fluorosilicate glass (SiOF) with 7% F (modelled as Si36F8O68), reaction Si-F + H2S → Si-SH + HF of one molecule with one Si-F bond, at one 1.58 Å bond picked as typical, with the attacked Si bonded to F at 1.58, O at 1.61, O at 1.61 and O at 1.61 Å, and the leaving F to 1 Si, in the product
functional: r2SCAN+rVV10
remark: the glass is a bond-switching model
distance between the attacked Si and the S of the molecule: 2.09 Å